Relaxed structures from a DFT study of B on Ga's site next to interstitial Be in GaN (P63mc)

They can include metastable forms and reference structures, such as a clean host or a free molecule. Learned potentials proposed many of the starting structures, and made any amorphous part.

A periodic cell (BBeGa77N78), relaxed in r2SCAN:
157
Lattice="11.1433 -2.7573 5.1844 -1.5919 -8.2718 10.3687 6.3676 -5.5145 -10.3687" pbc="T T T"
N 7.916 -6.422 -8.392
Ga 6.339 -7.356 -7.771
N 12.732 -7.358 -5.851
N 6.363 -7.354 -5.821
N 9.545 -7.365 -5.809
N 4.8 -4.589 -5.806
Ga 6.366 -9.19 -5.185
Ga 4.779 -6.431 -5.185
Ga 7.959 -6.443 -5.189
Ga 11.145 -6.441 -5.199
N 6.553 -3.551 -3.264
N 6.354 -9.174 -3.233
N 9.56 -9.22 -3.23
N 12.733 -9.212 -3.239
N 15.885 -9.205 -3.232
N 7.981 -6.467 -3.238
N 11.165 -6.463 -3.24
N 4.807 -6.368 -3.23
N 3.212 -3.643 -3.217
Ga 14.306 -10.152 -2.596
Ga 4.765 -10.097 -2.593
Ga 7.943 -10.092 -2.584
Ga 11.152 -10.14 -2.587
Ga 9.579 -7.385 -2.593
Ga 12.752 -7.373 -2.59
Ga 15.912 -7.362 -2.585
Ga 6.37 -7.341 -2.589
Ga 8.062 -4.666 -2.58
Ga 4.84 -4.508 -2.606
N 4.788 -4.55 -0.66
N 6.321 -12.84 -0.624
N 9.457 -12.715 -0.599
N 4.76 -10.093 -0.64
N 11.163 -10.116 -0.637
N 14.333 -10.123 -0.642
N 7.925 -10.048 -0.636
N 9.585 -7.378 -0.64
N 12.766 -7.357 -0.636
N 3.197 -7.334 -0.648
N 6.362 -7.328 -0.638
N 8.033 -4.681 -0.64
N 11.189 -4.617 -0.641
N 3.01 -1.822 -0.596
Ga 6.434 -3.702 -0.093
Ga 11.117 -11.959 0.001
Ga 14.319 -11.965 -0.016
Ga 4.734 -11.931 -0.003
Ga 7.886 -11.874 0.025
Ga 6.34 -9.159 0.005
Ga 9.561 -9.209 -0.001
Ga 12.746 -9.195 0
Ga 7.989 -6.482 0.011
Ga 4.779 -6.402 -0.006
Ga 11.169 -6.448 0.004
Ga 14.347 -6.423 0.014
Ga 9.595 -3.701 -0.01
Ga 3.172 -3.638 0.005
Ga 1.489 -0.891 0.028
N 14.323 -11.93 1.939
N 3.186 -9.179 1.943
N 9.543 -3.678 1.939
N 6.37 -3.644 1.871
N 9.485 -14.667 2.022
N 4.756 -11.945 1.955
N 7.932 -11.925 1.973
N 11.14 -11.944 1.952
N 6.359 -9.182 1.959
N 9.562 -9.192 1.954
N 12.749 -9.179 1.951
N 1.615 -6.432 1.959
N 4.78 -6.421 1.953
N 7.964 -6.443 1.962
N 11.16 -6.433 1.958
N 3.178 -3.666 1.957
Ga 6.353 -12.858 2.599
Ga 12.729 -12.873 2.559
Ga 9.534 -12.832 2.608
Ga 4.763 -10.102 2.586
Ga 7.959 -10.094 2.593
Ga 11.16 -10.107 2.591
Ga 14.347 -10.081 2.585
Ga 3.197 -7.356 2.616
Ga 6.366 -7.35 2.6
Ga 9.565 -7.354 2.594
Ga 12.76 -7.344 2.601
Ga 1.592 -4.594 2.594
Ga 4.78 -4.575 2.566
Ga 7.947 -4.589 2.564
Ga 11.125 -4.592 2.598
Ga 3.141 -1.832 2.61
Ga 6.333 -1.816 2.552
N 14.297 -15.621 4.526
N 6.388 -12.874 4.548
N 12.74 -12.872 4.519
N 4.771 -10.107 4.531
N 7.981 -10.12 4.542
N 11.162 -10.113 4.545
N 9.555 -7.359 4.545
N 1.591 -4.599 4.547
N 4.775 -4.605 4.528
N 7.926 -4.61 4.524
N 11.072 -4.593 4.546
N 9.57 -12.865 4.557
N 1.635 -10.097 4.586
N 3.196 -7.381 4.582
N 6.367 -7.382 4.562
N 12.737 -7.352 4.552
Ga 12.72 -14.701 5.18
Ga 7.983 -11.958 5.185
Ga 11.162 -11.951 5.185
Ga 4.814 -11.93 5.16
Ga 14.317 -11.932 5.174
Ga 6.372 -9.237 5.158
Ga 9.57 -9.196 5.172
Ga 12.747 -9.184 5.187
Ga 1.609 -6.436 5.194
Ga 4.778 -6.444 5.189
Ga 7.955 -6.449 5.175
Ga 11.141 -6.428 5.182
Ga 3.185 -3.689 5.184
Ga 6.354 -3.678 5.174
Ga 9.5 -3.675 5.176
Ga 3.23 -9.209 5.311
N 12.738 -14.703 7.142
N 8.033 -11.992 7.137
N 11.183 -11.956 7.143
N 6.352 -9.421 7.102
N 9.592 -9.199 7.124
N 4.767 -6.475 7.143
N 7.926 -6.502 7.134
N 1.558 -6.412 7.142
N 11.137 -6.436 7.138
N 3.188 -9.189 7.303
B 5.535 -10.552 7.714
Ga 9.613 -12.904 7.777
Ga 12.768 -12.865 7.807
Ga 8.072 -10.166 7.786
Ga 1.528 -10.081 7.835
Ga 11.181 -10.118 7.781
Ga 6.328 -7.457 7.755
Ga 9.554 -7.366 7.774
Ga -0.024 -7.338 7.796
Ga 3.13 -7.304 7.832
Be 4.015 -9.664 8.659
N 5.37 -10.454 9.136
N 8.07 -10.129 9.726
N 11.179 -10.114 9.73
N 6.349 -7.388 9.702
N 9.555 -7.356 9.725
Ga 6.423 -9.236 10.272
Ga 11.168 -11.947 10.379
Ga 9.604 -9.189 10.38
Ga 3.07 -9.119 10.448
N 6.339 -9.204 12.236
N 11.112 -11.927 12.326
N 9.535 -9.176 12.328
Ga 7.936 -10.109 12.934
